Calculated properties

| Crystal | Space group | Theory | Result |
|---|---|---|---|
| F5PdSr | C2/c | DFT-r2SCAN | mean on site force constant (Sr) 117 N/m; mean on site force constant (Pd) 522 N/m; mean on site force constant (F) 110 N/m |
| Cd2SSe | I-42d | r²SCAN+rVV10 | mean on site force constant (Cd) 93 N/m; mean on site force constant (Se) 121 N/m; mean on site force constant (S) 126 N/m |
| Cu2Nb8O21 | C2/m | DFT-r2SCAN | mean on site force constant (Cu) 59 N/m; mean on site force constant (Nb) 453 N/m; mean on site force constant (O) 231 N/m |
| CaGeO3 | C2/c | DFT-r2SCAN | mean on site force constant (Ca) 143 N/m; mean on site force constant (Ge) 572 N/m; mean on site force constant (O) 247 N/m |
| thallium iodate | R3m | DFT-r2SCAN | mean on site force constant (Tl) 23 N/m; mean on site force constant (I) 614 N/m; mean on site force constant (O) 188 N/m |
| In2O6VZn | P1 | r²SCAN+U | mean on site force constant (Zn) 149 N/m; mean on site force constant (In) 264 N/m; mean on site force constant (V) 386 N/m; mean on site force constant (O) 200 N/m |
| F5FeLi2 | C2/c | r²SCAN+U | mean on site force constant (Li) 55 N/m; mean on site force constant (Fe) 350 N/m; mean on site force constant (F) 118 N/m |
| Ba5In4S7Te4 | Imm2 | r²SCAN+rVV10 | mean on site force constant (Ba) 64 N/m; mean on site force constant (In) 147 N/m; mean on site force constant (Te) 86 N/m; mean on site force constant (S) 96 N/m |
| LaRu2Ge2 | I4/mmm | DFT-r2SCAN | mean on site force constant (La) 78 N/m; mean on site force constant (Ru) 217 N/m; mean on site force constant (Ge) 192 N/m |
| CdO14P4V2 | P-1 | r²SCAN+U | mean on site force constant (Cd) 86 N/m; mean on site force constant (V) 341 N/m; mean on site force constant (P) 1010 N/m; mean on site force constant (O) 372 N/m |
| As4In2SnZn | I-42m | r²SCAN+rVV10 | mean on site force constant (Zn) 95 N/m; mean on site force constant (In) 136 N/m; mean on site force constant (Sn) 163 N/m; mean on site force constant (As) 154 N/m |
| SnGeTe2 | Pm | r²SCAN+rVV10 | mean on site force constant (Sn) 56 N/m; mean on site force constant (Ge) 55 N/m; mean on site force constant (Te) 68 N/m |
| silver hexafluorotantalate | P-31c | DFT-r2SCAN | mean on site force constant (Ag) 54 N/m; mean on site force constant (Ta) 711 N/m; mean on site force constant (F) 149 N/m |
| barium tin tetrafluoride | P4/nmm | r²SCAN+rVV10 | mean on site force constant (Ba) 104 N/m; mean on site force constant (Sn) 176 N/m; mean on site force constant (F) 75 N/m |
| Ba5SeTe4 | Immm | r²SCAN+rVV10 | mean on site force constant (Ba) 60 N/m; mean on site force constant (Te) 58 N/m; mean on site force constant (Se) 45 N/m |
| BeTe2Zn | Pmn21 | r²SCAN+rVV10 | mean on site force constant (Zn) 96 N/m; mean on site force constant (Be) 97 N/m; mean on site force constant (Te) 137 N/m |